At the PBEsol level, Mn₃Pb [Fm3̄m, No. 225] (remark: not the ground state) shows a volume of 14.4 Å³ per atom.

At the LDA level, Ca₆SeS₅ [P6̄2m, No. 189] shows an electron band mass of 0.47 m_0.

At the HSE06 level, SnHgSeTe [P6₃mc, No. 186] shows a calculated lowest direct bandgap of 0.781 eV.

At the HSE06+D3(BJ) level, Hf₂TiS₅Se [Cm, No. 8] (+1.5% uniaxial strain along [100]) (remark: without LO-TO splitting) shows a maximum zone-center phonon frequency (no LO-TO splitting) of 357 cm-1.

According to PBEsol, HfSiO4 [I41/amd] (+0.5% uniaxial strain along [001]) has a minimum optical phonon frequency ω_min at the Γ point (imaginary modes negative) of 136.8 cm-1.

According to rMS-RPBEl, TaVIr₆Al₄ [I4/mmm, No. 139] has a DOS within ~0.4 eV of E_F of 0.365 states/eV per atom.

According to PET-MAD-S 1.6 (machine-learned potential), Mg2TiO4 [Pbam] has a volume of 10.2 Å³ per atom.

According to optPBE-vdW, In₃Se₂SF₃ [R32, No. 155] has a volume of 19.3 Å³ per atom.